DFT results

r2SCAN+rVV10 gives Sm2O2S(01-11) on top of RbLaO2(10-14), fit 2 a separation work of 0.965 J/m2, a closest atomic contact across the interface of 2.39 Å and an interface dipole potential step ΔV of 1.86 eV.
r2SCAN+rVV10 predicts that P63/mmc Ru(10-10) on I-42d ZnCN2(110), fit 2 (remark: this method failed a lab check: work of separation) has a separation work of 1.40 J/m2.
r2SCAN+rVV10 predicts that Fm-3m MgO(100) on I4/mmm Ba2PbO4(001) has a separation work of 0.708 J/m2, a closest atomic contact across the interface of 2.17 Å and an interface dipole potential step ΔV of 1.51 eV.
r2SCAN+rVV10 predicts that Hf(10-10) on top of MgTa2O6(101) (remark: this method failed a lab check: work of separation) has a separation work of 2.00 J/m2.